formula & space group & system & theory & RMS displacement of Ga along one axis at 298 K (r2SCAN) [angstrom] \\
\hline
Ga$_2$Ho & P6/mmm & element: Ga & r2SCAN, harmonic & 0.105 \\